DFT results

We ran r²SCAN on olivine iron thiogermanate (evaluated at temperature T = 600 K) and found that its median mean free path of heat-carrying phonons is 10 nm, its median group velocity of heat-carrying phonons is 2.7 km s⁻¹ and its κ-weighted median phonon relaxation time is 3.1 ps.

We ran r2SCAN+U on krausite (KFe(SO4)2·H2O) and found that its net spin moment is 0.00 μB per atom.